Simulation summary

Q: What does HSE06 fit to orders give for CaV2O(PO4)2 (space group Pnma) (transition: Curie)?
A: The mean-field estimate of the Curie point from J_ij fitted to HSE06 spin-configuration energies is 68 K, the Curie-Weiss temperature from HSE06 energy mapping is 67 K and the magnon bandwidth from HSE06 energy mapping is 32 meV.